Rb4Sr4AsPBi2 in I4mm by MACE-MPA-0+D3(BJ) (machine-learned potential) => volume 40 Å³/atom
orthorhombic PdO2F in #20 by PBEsol => volume 11 Å³/atom
cubic Ba2OsInO6 in #225 by r²SCAN (remark: not the ground state) => volume 14 Å³/atom
trigonal Sc2O2Se in #164 by vdW-DF3-opt2 => volume 14 Å³/atom
trigonal Mg3Be3Se4Te2 in #156 by r2SCAN+SOC => volume 24 Å³/atom
tetragonal Ba2IrAgN in #123 by r2SCAN-L => volume 26 Å³/atom
monoclinic VH4O2Br2 in #12 by PBEsol (remark: not the ground state) => volume 15 Å³/atom
Ba4Ag in Pm-3m by vdW-DF-C09 => volume 50 Å³/atom